First-principles data

ScBiS3 (R3c) was studied in DFT (r2SCAN), where its 11 component of the elastic stiffness tensor in Voigt notation equals 101 GPa, its 12 component of the elastic stiffness tensor in Voigt notation equals 54.4 GPa, its 13 component of the elastic stiffness tensor in Voigt notation equals 44.6 GPa, its 33 component of the elastic stiffness tensor in Voigt notation equals 84.2 GPa, its 44 component of the elastic stiffness tensor in Voigt notation equals 31.7 GPa and its 14 component of the elastic stiffness tensor in Voigt notation equals -1.4 GPa.

Within DFT (r2SCAN), 2H-silicon carbide is found to have a 11 component of the elastic stiffness tensor in Voigt notation of 534 GPa, a 12 component of the elastic stiffness tensor in Voigt notation of 107 GPa, a 13 component of the elastic stiffness tensor in Voigt notation of 49.4 GPa, a 33 component of the elastic stiffness tensor in Voigt notation of 575 GPa and a 44 component of the elastic stiffness tensor in Voigt notation of 165 GPa.

Within r²SCAN+U and HSE06, Fe4CoZnO8 (F-43m) is found to have a 11 component of the elastic stiffness tensor in Voigt notation of 252 GPa, a 12 component of the elastic stiffness tensor in Voigt notation of 151 GPa and a 44 component of the elastic stiffness tensor in Voigt notation of 94.7 GPa.

indium gallium zinc oxide (ZnInGaO4) (R3m) was studied in DFT (r2SCAN), where its 11 component of the elastic stiffness tensor in Voigt notation equals 267 GPa, its 12 component of the elastic stiffness tensor in Voigt notation equals 148 GPa, its 13 component of the elastic stiffness tensor in Voigt notation equals 131 GPa, its 33 component of the elastic stiffness tensor in Voigt notation equals 274 GPa, its 44 component of the elastic stiffness tensor in Voigt notation equals 64.7 GPa and its 14 component of the elastic stiffness tensor in Voigt notation equals -8.7 GPa.

Within DFT (r2SCAN), Ag2CdSiS4 (Pmn21) is found to have a 11 component of the elastic stiffness tensor in Voigt notation of 78.4 GPa, a 12 component of the elastic stiffness tensor in Voigt notation of 49.4 GPa, a 13 component of the elastic stiffness tensor in Voigt notation of 41.7 GPa, a 22 component of the elastic stiffness tensor in Voigt notation of 83.0 GPa, a 23 component of the elastic stiffness tensor in Voigt notation of 53.0 GPa and a 33 component of the elastic stiffness tensor in Voigt notation of 104 GPa.

HgMgTe2 (I-42d) was studied in r²SCAN+rVV10 and r²SCAN, where its 11 component of the elastic stiffness tensor in Voigt notation equals 50.2 GPa, its 12 component of the elastic stiffness tensor in Voigt notation equals 35.5 GPa, its 13 component of the elastic stiffness tensor in Voigt notation equals 35.8 GPa, its 33 component of the elastic stiffness tensor in Voigt notation equals 51.9 GPa, its 44 component of the elastic stiffness tensor in Voigt notation equals 18.7 GPa and its 66 component of the elastic stiffness tensor in Voigt notation equals 18.5 GPa.

Within DFT (r2SCAN), SrBa3Si2 (Pmc21) is found to have a 44 component of the elastic stiffness tensor in Voigt notation of 13.7 GPa, a 55 component of the elastic stiffness tensor in Voigt notation of 18.3 GPa and a 66 component of the elastic stiffness tensor in Voigt notation of 7.9 GPa.

Within r²SCAN+rVV10 and r²SCAN, SnHgS (P3m1) is found to have a 11 component of the elastic stiffness tensor in Voigt notation of 43.9 GPa, a 12 component of the elastic stiffness tensor in Voigt notation of 15.2 GPa, a 13 component of the elastic stiffness tensor in Voigt notation of 15.9 GPa, a 33 component of the elastic stiffness tensor in Voigt notation of 19.5 GPa, a 44 component of the elastic stiffness tensor in Voigt notation of 2.9 GPa and a 14 component of the elastic stiffness tensor in Voigt notation of -3.6 GPa.

Within DFT (r2SCAN), AgBaB3S6 (Cc) is found to have a 46 component of the elastic stiffness tensor in Voigt notation of 2.5 GPa.

Within DFT (r2SCAN), germanium selenide (GeSe) (R3m) is found to have a 11 component of the elastic stiffness tensor in Voigt notation of 96.1 GPa, a 12 component of the elastic stiffness tensor in Voigt notation of 28.0 GPa, a 13 component of the elastic stiffness tensor in Voigt notation of 23.0 GPa, a 33 component of the elastic stiffness tensor in Voigt notation of 23.4 GPa, a 44 component of the elastic stiffness tensor in Voigt notation of 28.1 GPa and a 14 component of the elastic stiffness tensor in Voigt notation of -18.5 GPa.

Within r²SCAN and HSE06, BaLaCuO2(BO3) (P4bm) is found to have a 11 component of the elastic stiffness tensor in Voigt notation of 250 GPa, a 12 component of the elastic stiffness tensor in Voigt notation of 89.4 GPa, a 13 component of the elastic stiffness tensor in Voigt notation of 61.1 GPa, a 33 component of the elastic stiffness tensor in Voigt notation of 165 GPa, a 44 component of the elastic stiffness tensor in Voigt notation of 45.6 GPa and a 66 component of the elastic stiffness tensor in Voigt notation of 68.8 GPa.

Within DFT (r2SCAN), Ga4SrO7 (Pmn21) is found to have a 11 component of the elastic stiffness tensor in Voigt notation of 88.0 GPa, a 12 component of the elastic stiffness tensor in Voigt notation of 23.7 GPa, a 13 component of the elastic stiffness tensor in Voigt notation of 17.2 GPa, a 22 component of the elastic stiffness tensor in Voigt notation of 71.3 GPa, a 23 component of the elastic stiffness tensor in Voigt notation of 13.4 GPa and a 33 component of the elastic stiffness tensor in Voigt notation of 69.4 GPa.

Within DFT (r2SCAN), strontium germanate (SrGeO3) (P212121) is found to have a 44 component of the elastic stiffness tensor in Voigt notation of 24.0 GPa, a 55 component of the elastic stiffness tensor in Voigt notation of 31.7 GPa and a 66 component of the elastic stiffness tensor in Voigt notation of 44.1 GPa.

Within r²SCAN+U and HSE06, Ca2CrO7P (Cm) is found to have a 46 component of the elastic stiffness tensor in Voigt notation of 21.3 GPa.

CuBS2 (P21) was studied in DFT (r2SCAN), where its 44 component of the elastic stiffness tensor in Voigt notation equals 31.0 GPa, its 55 component of the elastic stiffness tensor in Voigt notation equals 24.7 GPa, its 66 component of the elastic stiffness tensor in Voigt notation equals 41.1 GPa, its 15 component of the elastic stiffness tensor in Voigt notation equals -3.4 GPa, its 25 component of the elastic stiffness tensor in Voigt notation equals 8.4 GPa and its 35 component of the elastic stiffness tensor in Voigt notation equals 23.7 GPa.

Within DFT (r2SCAN), NbSr2N3 (Cmc21) is found to have a 11 component of the elastic stiffness tensor in Voigt notation of 138 GPa, a 12 component of the elastic stiffness tensor in Voigt notation of 83.4 GPa, a 13 component of the elastic stiffness tensor in Voigt notation of 62.4 GPa, a 22 component of the elastic stiffness tensor in Voigt notation of 145 GPa, a 23 component of the elastic stiffness tensor in Voigt notation of 73.4 GPa and a 33 component of the elastic stiffness tensor in Voigt notation of 101 GPa.

Within DFT (r2SCAN), Na2TiF6 (P321) is found to have a 11 component of the elastic stiffness tensor in Voigt notation of 57.0 GPa, a 12 component of the elastic stiffness tensor in Voigt notation of 26.2 GPa, a 13 component of the elastic stiffness tensor in Voigt notation of 28.1 GPa, a 33 component of the elastic stiffness tensor in Voigt notation of 40.2 GPa, a 44 component of the elastic stiffness tensor in Voigt notation of 16.6 GPa and a 14 component of the elastic stiffness tensor in Voigt notation of 0.4 GPa.

Within r²SCAN+rVV10 and PBEsol+U, MnMgTe2 (P-4m2) is found to have a 11 component of the elastic stiffness tensor in Voigt notation of 60.1 GPa, a 12 component of the elastic stiffness tensor in Voigt notation of 25.8 GPa, a 13 component of the elastic stiffness tensor in Voigt notation of 35.6 GPa, a 33 component of the elastic stiffness tensor in Voigt notation of 50.7 GPa, a 44 component of the elastic stiffness tensor in Voigt notation of 17.2 GPa and a 66 component of the elastic stiffness tensor in Voigt notation of 7.8 GPa.

Within r²SCAN and PBEsol+U, CrBeEr3S7 (P63) is found to have a 11 component of the elastic stiffness tensor in Voigt notation of 106 GPa, a 12 component of the elastic stiffness tensor in Voigt notation of 22.7 GPa, a 13 component of the elastic stiffness tensor in Voigt notation of 37.0 GPa, a 33 component of the elastic stiffness tensor in Voigt notation of 133 GPa and a 44 component of the elastic stiffness tensor in Voigt notation of 47.8 GPa.

Cd2OS (Cm) was studied in DFT (r2SCAN), where its 44 component of the elastic stiffness tensor in Voigt notation equals 18.5 GPa, its 55 component of the elastic stiffness tensor in Voigt notation equals 17.8 GPa, its 66 component of the elastic stiffness tensor in Voigt notation equals 13.4 GPa, its 15 component of the elastic stiffness tensor in Voigt notation equals 0.0 GPa, its 25 component of the elastic stiffness tensor in Voigt notation equals 5.3 GPa and its 35 component of the elastic stiffness tensor in Voigt notation equals -14.3 GPa.

Within DFT (r2SCAN), GeNb2O6 (Cc) is found to have a 11 component of the elastic stiffness tensor in Voigt notation of 195 GPa, a 12 component of the elastic stiffness tensor in Voigt notation of 79.2 GPa, a 13 component of the elastic stiffness tensor in Voigt notation of 57.4 GPa, a 22 component of the elastic stiffness tensor in Voigt notation of 199 GPa, a 23 component of the elastic stiffness tensor in Voigt notation of 83.4 GPa and a 33 component of the elastic stiffness tensor in Voigt notation of 188 GPa.

Within r²SCAN+rVV10 and r²SCAN, In2Cu2Te3S (C2) is found to have a 46 component of the elastic stiffness tensor in Voigt notation of 0.1 GPa.

RhPdCo2O6 (R3) was studied in r²SCAN+U and HSE06, where its 15 component of the elastic stiffness tensor in Voigt notation equals -3.0 GPa.

RbCO2N5 (Cc) was studied in DFT (r2SCAN), where its 46 component of the elastic stiffness tensor in Voigt notation equals 3.8 GPa.